| formula | symmetry | method | result |
|---|---|---|---|
| Sr$_{5}$CoP$_{4}$ | Cmc2$_{1}$ | r2SCAN | crystal density 3.53 g cm⁻³; energy above the lowest-energy combination of other phases 74 meV atom⁻¹; cohesive energy per atom 3.81 eV per atom; DOS(E$_{F}$) 0.10 per eV per atom |
| ScGeBO$_{5}$ | P$\bar{1}$ | r2SCAN | calculated minimum direct band gap 4.73 eV |
| Eu$_{2}$Y$_{2}$Se$_{5}$ | P2$_{1}$/c | r2SCAN | atomic volume 29.6 A^3/atom |
| W$_{2}$Ge | I4/mcm | r2SCAN | magnetic moment 0.00 μ_B/atom |